Simulation summary

1. orthorhombic LiSbS2 (Pnma, orthorhombic), (013) facet: r²SCAN+D4 surface energy 0.4 J/m²